{"compound": "monoclinic HfO₂", "space_group": "P2₁/c", "system": "Zr–Al defect pair (Zr_Hf–Al_Hf), charge 0, spin 1/2, about C1 symmetry, nucleus: O with 1 Al at 2.12 Å and 2 Hf at 2.29 Å, with the most spin", "method": "HSE06 hybrid DFT", "remark": "a lower, rearranged state exists", "isotropic ¹⁷O hyperfine coupling a [MHz]": -49.8, "axial ¹⁷O hyperfine coupling b (A∥ = a + 2b) [MHz]": -128, "quadrupole coupling eQVzz/h of ¹⁷O [MHz]": -14.4, "field-gradient asymmetry η": 0.24, "net spin on the atom (in its Voronoi cell) [electrons]": 0.878, "net s spin on the atom (in its PAW sphere) [electrons]": 0.013}
{"compound": "α-Al2O3", "space_group": "R-3c", "system": "Hf on Al's site next to a vacancy of O, charge 0, spin 1/2, about C1 symmetry, nucleus: O with 4 Al at 1.86 to 2.02 Å, 3.01 Å from the atom with the most spin", "method": "PBEsol on HSE06 geometries", "isotropic ¹⁷O hyperfine coupling a [MHz]": -31.7, "axial ¹⁷O hyperfine coupling b (A∥ = a + 2b) [MHz]": -3.69, "quadrupole coupling eQVzz/h of ¹⁷O [MHz]": 2.42, "net spin on the atom (in its Voronoi cell) [electrons]": 0.030}